Computed values

| compound | space group | system | method | remark | result |
|---|---|---|---|---|---|
| α-cristobalite SiO$_2$ (101) with a trimethylsiloxy grafting density of 2.4 nm⁻² and a surface OH density of 2.4 nm⁻² | - | O atom (in N2O; bonded to N, and to Si of the surface) of reacted N2O (turned into CH3N2O (with CH3 from the slab, on Si)), coverage = 0.61/nm2 | PBEsol ΔSCF on r²SCAN+rVV10 geometries | not checked against measurements; one of several forms of this termination; other products may be lower | ΔE$_B$(O 1s) relative to N-bonded O in N$_2$O gas -4.32 eV |
| m-phase HfO$_2$(001) on an amorphous SiO$_2$ layer | - | O atom (bonded to 4 Hf at 2.11 to 2.52 Å; 2.5 Å from the defect's centre; 2.6 Å into the monoclinic HfO2 from the interface) at an O vacancy (charge 0; 1.5 Å into the monoclinic HfO2 from the interface) in a stack | HSE06 ΔSCF | atoms' shifts narrowly missed their lab check; one small model of the interface | O 1s binding energy shift with respect to the average peak position within the monoclinic HfO$_2$ without the defect 0.29 eV |
| C-type Sc$_2$O$_3$ | - | V$_{O}$, charge 0, atom: O with 4 Sc at 2.10 to 2.14 Å, 2.7 Å from the defect | HSE06 ΔSCF on r²SCAN geometries | such values missed their lab check | binding-energy shift of the O 1s photoemission peak from its position in the defect-free material -0.03 eV |
| amorphous phase of In-Ga-Zn-O with 4:2:3 cation stoichiometry | - | O atom (neighbours Ga at 1.93 Å (which has 3 O), Ga at 1.96 Å (4 O), Zn at 1.99 Å (4 O), In at 2.26 Å (5 O); 2.81 Å from the defect) at an O vacancy holding one H (charge +1; as H on metal; the missing O was bonded to 1 In, 1 Ga and 2 Zn; nearest metals Ga at 1.7 Å, Zn at 2.1 Å, In at 2.5 Å, Zn at 2.8 Å and Zn at 3.5 Å) | r²SCAN ΔSCF | not checked against measurements; a learned potential made the glass; without the cell's charged background, about 0.2 eV higher per unit of positive charge | O 1s binding energy relative to the average for oxygen in the defect-free film 0.74 eV |
| baddeleyite-type HfO$_2$ | - | O$_{i}$–H$_{i}$ pair, charge -1, atom: O with 1 H at 0.97 Å, 3 Hf at 2.17 to 2.37 Å and 6 O at 2.29 to 2.61 Å, part of the defect | r²SCAN ΔSCF | such values missed their lab check | ΔE$_B$(O 1s) relative to the perfect-crystal O site average 0.73 eV; O 1s BE shift due to initial-state effects, relative to the pristine bulk value averaged over O sites 0.18 eV; final-state contribution to the O 1s core-level shift relative to the average over O sites in the perfect crystal 0.55 eV |
| amorphous Al2O3 on amorphous InGaZn4O7 | - | O atom (bonded to 1 H at 0.97 Å and 2 Al at 1.87 to 1.88 Å; bonded to the added H; 2.7 Å into the amorphous Al2O3 from the interface) at an O vacancy with added 2 H (charge +4; 1.6 Å into the amorphous Al2O3 from the interface) in a stack | r²SCAN ΔSCF on HSE06 geometries | atoms' shifts narrowly missed their lab check; one small model of the interface; includes a wider rearrangement of the stack; atoms move off their sites; the passivant doesn't stay bonded at the defect; includes this model's interface dipole | O 1s binding energy shift relative to the average inside the defect-free amorphous InGaZn$_4$O$_7$ 3.03 eV |
| InGaZnO$_4$ in a low-density amorphous state at 4.75 g/cm³ | - | O atom (neighbours Ga at 1.87 Å (which has 4 O), In at 2.11 Å (4 O), In at 2.12 Å (5 O); 3.29 Å from the defect) at an O vacancy (charge 0; the missing O was bonded to 3 In and 1 Ga; nearest metals In at 1.6 Å, In at 2.2 Å, In at 2.5 Å, Ga at 2.6 Å and Zn at 3.4 Å) | LAK ΔSCF on r²SCAN geometries | not checked against measurements; a learned potential made the glass | O 1s binding energy relative to the average for oxygen in the defect-free film -0.41 eV |
| amorphous Al$_2$O$_3$ on an amorphous InGa$_3$Zn$_2$O$_8$ substrate | - | O atom (bonded to 1 H at 0.99 Å, 1 Ga at 1.96 Å and 1 Zn at 2.21 Å; bonded to the added H; 4.0 Å into the amorphous InGa3Zn2O8 from the interface) at W on Ga's site with added H (charge +3; spin moment 1 μB; 2.7 Å into the amorphous InGa3Zn2O8 from the interface) in a stack | r²SCAN ΔSCF on HSE06 geometries | atoms' shifts narrowly missed their lab check; one small model of the interface; the mean of any spin-split line; includes a wider rearrangement of the stack; a lower structure may be missing | O 1s binding energy shift relative to the average inside the defect-free amorphous InGa$_3$Zn$_2$O$_8$ 1.74 eV |
| Si(111)–SiO$_2$ interface model 2 | - | O atom (bonded to 2 Si at 1.61 to 1.62 Å with an angle of 130°; 4.9 Å into the amorphous SiO2 from the interface) in a stack | HSE06 ΔSCF | atoms' shifts narrowly missed their lab check; one small model of the interface | ΔBE(O 1s) vs. the amorphous SiO$_2$ interior mean -0.17 eV |
| amorphous phase of In-Ga-Zn-O with 3:1:2 cation stoichiometry | - | O atom (neighbours Zn at 1.93 Å (which has 5 O), In at 2.10 Å (6 O), In at 2.16 Å (5 O), In at 2.21 Å (5 O)), defect-free, melt-quenched sample 3 | r²SCAN ΔSCF | not checked against measurements; a learned potential made the glass | O 1s binding energy relative to the average for oxygen in the defect-free film -0.31 eV |
| amorphous In-Zn oxide (In:Zn = 5:1) | - | O atom (neighbours In at 2.14 Å (which has 6 O), In at 2.21 Å (5 O), In at 2.27 Å (5 O), In at 2.36 Å (5 O); 1.92 Å from the defect) at an O vacancy (charge +2; the missing O was bonded to 2 In and 1 Zn; nearest metals In at 1.9 Å, Zn at 2.0 Å, In at 2.2 Å, In at 3.0 Å and In at 3.2 Å) | LAK ΔSCF on r²SCAN geometries | not checked against measurements; a learned potential made the glass; the structure isn't a minimum in HSE06; without the cell's charged background, about 0.2 eV higher per unit of positive charge | O 1s binding energy relative to the average for oxygen in the defect-free film 0.42 eV |
| α-Al$_2$O$_3$ | R$\bar{3}$c, no. 167 | H$_{i}$–Zn$_{Al}$ pair, charge 0, atom: O with 1 H at 0.99 Å, 3 Al at 1.88 to 2.11 Å and 1 Zn at 2.40 Å, 1.0 Å from the defect | r²SCAN ΔSCF | such values missed their lab check | binding-energy shift of the O 1s photoemission peak from its position in the defect-free material 1.87 eV; initial-state O 1s binding-energy shift with respect to the pristine crystal 1.71 eV; ΔE$_B$(O 1s) due to final-state effects (vs. the pristine host) 0.16 eV |
| amorphous ZrO$_2$ on an amorphous Al$_2$O$_3$ substrate | - | O atom (bonded to 2 Zr at 1.97 to 2.00 Å with an angle of 144°; 6.2 Å from the defect's centre; 5.1 Å into the amorphous ZrO2 from the interface) at an O vacancy (charge 0; 1.7 Å into the amorphous ZrO2 from the interface) in a stack | HSE06 ΔSCF | atoms' shifts narrowly missed their lab check; one small model of the interface | O 1s binding energy shift relative to the average inside the defect-free amorphous ZrO$_2$ -0.36 eV |
| amorphous phase of In-Ga-Zn-O with 1:1:4 cation stoichiometry | - | O atom (neighbours Zn at 1.99 Å (which has 3 O), Zn at 2.00 Å (4 O), Zn at 2.03 Å (4 O), In at 2.10 Å (5 O); 3.02 Å from the defect) at interstitial H (charge -1; as H on metal; nearest metals Zn at 1.7 Å, Zn at 1.7 Å, In at 2.8 Å, Ga at 3.0 Å and Zn at 3.4 Å) | HSE06 ΔSCF on r²SCAN geometries | not checked against measurements; a learned potential made the glass; usually not the lowest form at this charge; without the cell's charged background, about 0.2 eV higher per unit of positive charge | O 1s binding energy relative to the average for oxygen in the defect-free film -0.03 eV |
| cubic In$_2$O$_3$ | - | O$_{i}$–Hf$_{In}$ pair, charge +1, on the In site with 6 O at 2.13 to 2.23 Å, atom: O with 1 O at 1.48 Å, 1 Hf at 2.12 Å and 2 In at 2.18 to 2.30 Å, bonded to the defect's own O | HSE06 ΔSCF on r²SCAN geometries | such values missed their lab check | binding-energy shift of the O 1s photoemission peak from its position in the defect-free material 3.12 eV |
| F–Si(100)(2×1) with one Si–F bond per dimer atom | - | O atom (in C5H13AlO; bonded to C and Al, and to Si of the surface) of reacted AlMe2(OiPr) (turned into C5H13AlFO (with F from the slab, on Si)), coverage = 0.85/nm2 | r²SCAN ΔSCF on r²SCAN+rVV10 geometries | not checked against measurements; other products may be lower | O 1s core-electron binding energy shift (ΔCEBE) from O bonded to both C and Al in an isolated (CH3)2AlOCH(CH3)2 molecule 1.86 eV; initial-state part of the O 1s shift (relative to O bonded to C and Al in gaseous AlMe2(OiPr)) 3.74 eV; final-state (screening) part of the O 1s shift (relative to O bonded to C and Al in gaseous AlMe2(OiPr)) -1.88 eV |